Calculated properties

monoclinic Ag2O3Te [C2/m] by HSE06@PBE → calculated smallest direct gap 2.394 eV
cubic Al3BN4 [P-43m] by LDA → density 3.420 g/cc, ⟨dNN⟩ 1.721 angstrom, lattice parameter a 4.155 angstrom, mean distance d_avg of the 4 nearest atoms from the B site 1.637 angstrom
zinc-blende BP [F-43m], +2.4% biaxial strain in the (001) plane by GW (G0W0 from PBE) → calculated band-gap energy 1.54 eV [observed: unstrained BP (F-43m): band gap 2.0 eV (298 K)]
monoclinic Ge2IrNi3Si2 [Pm] by MACE-MPA-0 (machine-learned potential) → Hill shear modulus 69.67 GPa, Young's modulus (Voigt–Reuss–Hill average) 181.5 GPa, Hill-averaged Poisson ratio 0.302, longitudinal wave velocity of the polycrystalline aggregate 5.302 km/s, transverse acoustic velocity vT in polycrystalline form 2.821 km/s, Debye temperature from elastic constants 394.1 K